Calculated properties

At the RPBE-D3//r²SCAN+rVV10 level, WO2Cl2 adsorbed on hydroxylated α-Al2O3(0001), with 15.3 bridging OH per nm² (coverage 0.73 per nm², intact) (remark: not checked against measurements; a bond of the surface opens) shows an adsorption energy E_ads (negative = exothermic) of -1.10 eV.
At the PBEsol at r²SCAN's lattice level, the point defect Be_Si in diamond cubic silicon (space group Fd-3m) (defect charge -2, local symmetry Td) shows an average distance between the defect Be and its 4 neighbouring Si atoms in a supercell of 64 lattice sites sampled at a single k-point of 2.197 Å.
According to r²SCAN+rVV10, the band of the Si-H stretch of SiH bonded to three Ge (mixed with the Si-H stretch of SiH bonded to two Ge and Si; one mode per cell) on H/Si₀.₅Ge₀.₅(100)-(2×1) with two H per dimer (one on each atom) (cell area 1.2 nm²) (remark: one random arrangement of the alloy) has a harmonic wavenumber of 2159 cm-1, a 0→1 transition wavenumber (Morse oscillator estimate) of 2078 cm-1 and a harmonic frequency ω of the deuterated analog (D for H) of 1554 cm-1.
According to DFT (r2SCAN), amorphous In-Zn-O (In:Zn = 5:1) containing one interstitial O₂ molecule (at a site beside a void where it rests at charge 0 as a triplet O2 molecule, with O bonded to In at 2.65 Å, and O bonded to In at 2.54 Å) (remark: a learned potential made the glass; not checked against measurements, and a related check on crystals missed; one site in one model) has a U_eff of 0.94 eV.
At the r²SCAN + a wind-force scattering model level, the jump of one host Rh atom into a neighboring Rh vacancy in Rh2Si (space group Pnma) (2.8 Å jump with fractional vector -0.18, -0.5, -0.23, from the 4c Rh site whose nearest neighbor is Si at 2.47 Å to the 4c Rh site whose nearest neighbor is Si at 2.39 Å) (remark: this method missed its lab check; its sign is often wrong in transition metals) shows a wind effective valence times resistivity, K, with the current parallel to the atomic jump (negative sign for a wind force along the electron flow) of -60 μΩ-cm, a K (= Z*_w·ρ, I ∥ b, negative along the electron flow) of -79 μΩ-cm and an electron-wind coefficient K = Z*_wind ρ for current along c (negative for a push along the electron flow) of -102 μΩ-cm.
At the RPBE//rev-vdW-DF2 level, the dissociation of adsorbed CO₂ into adsorbed CO and O on O-precovered Ru(0001) (5.9 O atoms per nm²) (surface cell area 1.02 nm²) (remark: the barrier may be too high, as the path starts above the reactants' lowest state; it binds differently on the clean surface) shows a ΔE_TS relative to the clean surface (gas-phase reference for both) of 0.80 eV.
According to DFT (r2SCAN), an O atom (bonded to 2 In and 3 Zn at 2.04 to 2.43 Å) in amorphous In-Ga-Zn oxide (In:Ga:Zn = 5:1:6) (defect-free, quenched sample 4) (remark: such values missed their lab check; a learned potential made the glass) has a C_Q (e²qQ/h) of ¹⁷O of 1.45 MHz and an electric field gradient asymmetry parameter of 0.83.
According to HSE06-D3(BJ)//r²SCAN+rVV10, the etch step (*Ge)3GeCl + Cl2(g) → (*Ge)2GeCl2 + *GeCl (Cl2 breaking the Ge-Ge back bond) on Ge(111) whose top-layer Ge atoms each carry one Cl (1.25 nm² surface cell) (remark: not checked against measurements) has a reactant adsorption energy before reaction (negative means binding) of -0.18 eV.
At the RPBE//rev-vdW-DF2 level, SiCl₂F₂* → SiCl₂F* + F* on the Si-terminated CoSi₂(111) surface (remark: the reactant is unbound in this method, so this means little) shows a forward barrier E_a,fwd, referenced to the adsorbed reactant of 1.36 eV.
According to optB88-vdW//rev-vdW-DF2, the reaction Si3H8* → SiH3SiH2* + SiH3* on Si-terminated tetragonal MoSi2(112) precovered with 16.9 Si per nm² (1.24 nm² cell) (remark: not checked against measurements; the surface itself rearranges; the layer rearranges into a lower form than its reference; the layer has a lower arrangement that the search missed) has a reaction energy with each species adsorbed separately of -1.36 eV.
At the r²SCAN + Boltzmann transport with a constant mean free path level, Sr₂Cu₂O₅ (space group Pbam) (r2SCAN-optimized geometry with lattice parameters c < a < b) (remark: this method missed its lab check; it has a gap, or nearly one, in some functional, so may be no metal; the mean Hall coefficient's sign depends on the scattering that is assumed; the bands' parts of the mean Hall coefficient nearly cancel, so unequal scattering could change even its sign; so anisotropic that a polycrystal's value can lie far from the mean) shows a low-field ordinary Hall constant at 295 K for a field applied along the a direction (positive if hole-like) of -10.7 ×10⁻¹⁰ m³/C, an ordinary low-field Hall coefficient R_H for B ∥ b at 295 K (negative for electrons) of -5.63 ×10⁻¹⁰ m³/C, a low-field ordinary Hall coefficient R_H at 295 K for B ∥ c of 48.0 ×10⁻¹⁰ m³/C and a low-field ordinary Hall constant at 295 K, averaged over field directions (positive if hole-like) of 10.6 ×10⁻¹⁰ m³/C.
At the DFT (r2SCAN) level, wurtzite ZnO with Li on 25% of the cation sites and Al on 25% of the cation sites (stress-free, one quasi-random Zn24Li12Al12O48 cell) (remark: not checked against measurements) shows a static dielectric constant perpendicular to c at fixed strain of 8.37 and an ε_∥(0) for E ∥ c at fixed strain of 8.80.
At the ωB97M-V without VV10//ωB97X-D3(BJ) level, gaseous ScCl2(SH) (name: dichloro(sulfanyl)scandium) (remark: not checked against measurements) shows an isotropic static electronic polarizability of 12.6 Å³.
According to hybrid DFT (HSE06), the point defect Mo_Al in ScAl₇N₈ (space group Cm) (ordered alloy, Wyckoff position 2a, coordinated by 4 N at an average distance of 1.91 Å) has a closest molybdenum–nitrogen distance, charge state +3 of 1.83 Å, a Mo dopant offset from the lattice site at q = +3 of 0.04 Å, a closest molybdenum–nitrogen distance, charge state +2 of 1.89 Å, a Mo dopant offset from the lattice site at q = +2 of 0.13 Å, a closest molybdenum–nitrogen distance, charge state +1 of 1.94 Å and a Mo dopant offset from the lattice site at q = +1 of 0.27 Å.
According to DFT (r2SCAN), an O atom (bonded to 3 In and 1 Zn; to 4 In without the defect; 3.77 Å from the defect) at an O vacancy holding one H (charge +1; as H on metal; the missing O was bonded to 2 In and 2 Zn; nearest metals Zn at 1.8 Å, In at 2.1 Å, In at 2.5 Å, Zn at 2.6 Å and In at 3.1 Å) in amorphous indium gallium zinc oxide with an atomic ratio of In:Ga:Zn = 3:1:2 (remark: such values missed their lab check; a learned potential made the glass) has a C_Q (e²qQ/h) of ¹⁷O of 4.27 MHz and an electric field gradient asymmetry parameter of 0.57.
At the DFT (r2SCAN) level, an O atom (bonded to 1 In and 2 Ga at 1.83 to 2.14 Å) (the 3rd highest in coupling of 3 such) in amorphous indium gallium zinc oxide with an atomic ratio of In:Ga:Zn = 1:4:1 (defect-free, melt-quenched sample 2) (remark: such values missed their lab check; a learned potential made the glass) shows a C_Q (e²qQ/h) of ¹⁷O of 5.06 MHz and an electric field gradient asymmetry parameter of 0.55.
According to HSE06-D3//r²SCAN+rVV10, CF₃COOH adsorbed on amorphous SiO₂ functionalized with Si-CH₃ groups at 4.1 per nm² (0.69 intact molecules per nm²) (remark: not checked against measurements; one small patch, and a learned potential made the glass) has an adsorption energy E_ads (negative = exothermic) of -0.60 eV.
At the HSE06 (relaxed in HSE06) level, a substitutional fluorine impurity (F_O) in amorphous In₂O₃ (O site with O–In bonds of 2.09, 2.10 and 2.17 Å before defect formation, ε_F at the CBM, μ = ½E(F₂) and ½E(O₂)) (remark: a learned potential made the glass; not checked against measurements; one site in one model) shows a ΔE_f (charge +1) of -1.66 eV and a ΔE_f (charge -1) of 0.76 eV.
At the r²SCAN+rVV10 level, monoclinic P21/c Hf₀.₅Zr₀.₅O₂ with 3.12% cation-site Mg doping and 1.56% of O sites vacant for charge compensation (ε_xx = ε_yy = +3% referred to the polar phase's (111) plane, this phase's own lowest-energy orientation, one SQS realization, Zr₁₆Hf₁₅MgO₆₃) (remark: not checked against measurements) shows a smallest pseudocubic lattice constant of 4.985 Å, a length of the middle pseudocubic axis of 5.140 Å and a largest pseudocubic lattice parameter of 5.339 Å.
According to ωB97M-V//ωB97X-D3(BJ), gaseous CH3CH2SSCH2CH2 (remark: not checked against measurements) has an adiabatic EA (anion relaxes to weakly associated fragments) of 2.17 eV.
According to DFT (r2SCAN), rhodium (space group Fm-3m) (stretched equally in all directions within (110), thickness unconstrained) (remark: run without spin, though a magnetic state lies lower at the highest stress) has a ρv² of the softest acoustic branch as q → 0 (ε_biaxial = 8%) of 56.9 GPa.
According to r²SCAN+rVV10, (Zn, Nb) co-doped SrTiO₃ perovskite (1 Zn and 2 Nb on Ti sites per 8 f.u.) (stress-free P1 structure, lowest-energy arrangement identified) (remark: not checked against measurements; functionals give different space groups) has a mean distance between titanium and its coordinating neighbours of 1.951 Å, a shortest Ti–X bond (X = any bonded atom) of 1.847 Å, an effective coordination number of Ti of 5.8, a maximum Ti displacement from the ideal position of 0.11 Å and a maximum O displacement from the ideal position of 0.35 Å.
According to HSE06 on r²SCAN geometries, an O atom (bonded to 3 In and 1 Ga at 1.92 to 2.35 Å) in amorphous In-Ga-Zn oxide (In:Ga:Zn = 4:1:1) (defect-free, quenched sample 3) (remark: such values missed their lab check; a learned potential made the glass) has a C_Q (e²qQ/h) of ¹⁷O of -2.80 MHz.
At the PBEsol on r²SCAN geometries level, the neutral point defect V_Nb in niobium diboride (space group P6/mmm) (remark: not checked against measurements) shows a formation energy referenced to bulk Nb of 1.87 eV.